Calculated properties

monoclinic Au2CsK2P2Rb (No. 6), biaxially strained by -2% in the (001) plane | hybrid DFT (HSE06) (remark: without LO-TO splitting) | top zone-centre optical mode 309 cm-1
hexagonal C2PSbY4 (No. 187) | DFT-PBEsol | cell volume per atom 20 A^3/atom
trigonal BaGd2O3 (No. 164) | DFT (r2SCAN) (remark: not the ground state) | cell volume per atom 16 A^3/atom
tetragonal Al5CuNbTi (No. 123) | BEEF-vdW | E_f -0.3 eV/atom
tetragonal CoCu4Mg2Pt (No. 139) | DFT (r2SCAN) (remark: not the ground state) | cell volume per atom 13 A^3/atom
orthorhombic IrMoNbRu (No. 47), at the lattice parameters of NbRuIrCo | LAK | electronic density of states near the Fermi level (within about 0.2 eV) 0.857 states/eV per atom | ⟨v_F⟩ 6.207 10⁵ m/s
rhombohedral Be2S5Te2Zn5 (No. 160) | DFT-PBEsol | lowest zone-centre optic mode frequency (negative when imaginary) 27.85 cm-1
tetragonal AuC2K (No. 131), biaxially strained by -2.4% in the (001) plane | DFT (r2SCAN) | cell length a 5.027 Å | c-axis lattice parameter 7.570 Å | ρ_calc 4.515 g/cm3 | mean NN distance 1.889 Å | distance from carbon to the closest atom in its first coordination shell 1.225 Å | longest C–neighbour distance in the first coordination sphere 1.225 Å
Ba2CuAg (R3m) | hybrid DFT (HSE06) | E_f -0.2 eV/atom
tetragonal CoNb2 (No. 140) | PET-OMat-S (machine-learned potential) | cell volume per atom 16 A^3/atom
cubic C4NbV3 (No. 221) | DFT (r2SCAN) | electronic density of states near the Fermi level (within about 0.2 eV) 0.536 states/eV per atom | shear modulus (VRH average) 223.4 GPa | E_Hill 541.0 GPa | elastic stiffness c11 662.5 GPa | elastic stiffness c12 136.5 GPa | elastic stiffness c44 200.3 GPa
rhombohedral NSc2 (No. 166) | hybrid DFT (HSE06) | electronic density of states near the Fermi level (within about 0.2 eV) 0.575 states/eV per atom